First-principles data

Ba3P4 (space group Fdd2, #43) / r²SCAN / formation energy from the elements -1.17 eV atom⁻¹
Cs2CrO3 (space group Cmcm) / r²SCAN / formation energy from the elements -1.93 eV atom⁻¹
YTh2Mg3 (space group P-3m1) / r²SCAN / crystal density 6.16 g/cc / decomposition energy ΔE_d (compound minus competing phases) 80 meV/atom / crystal binding energy relative to isolated atoms 3.51 eV atom⁻¹ / total DOS at the Fermi energy 0.79 per eV per atom
BaSO4 (space group I41/amd) / HSE06 / formation energy from the elements -2.31 eV atom⁻¹ [measured: BaSO4 (phase not stated): formation enthalpy -1466.5 kJ/mol (powder, 298 K, precipitated, second crystalline form)]